Simulation summary

compound, system, method, remark, "infrared intensity (per cell, field normal to the surface) [km/mol]"
"NH2/NH-terminated amorphous Si3N4 (4.3 NH2/nm², 4.3 NH/nm²)", "band of the N-H stretch of weakly hydrogen-bonded NH bonded to Hf and two Si (one mode per cell) at the reacting site after the step N-H* + Hf(NMe2)4 → N-Hf(NMe2)3* + HNMe2, supercell cross-section 1.2 nm²", DFT (PBEsol), "not checked against measurements; one small patch, and a learned potential made the glass; the product may have lower forms", 1.5
clean Si(001)-(2×1) surface, "band of the bend of GeH bonded to three Si (2 modes per cell) at the reacting site after the step H2O(g) → OH* + H* (at neighbouring atoms of two dimers in one row (bare Ge and bare Ge)), supercell cross-section 2.4 nm²", r²SCAN+rVV10, not checked against measurements; the product may have lower forms, 0.0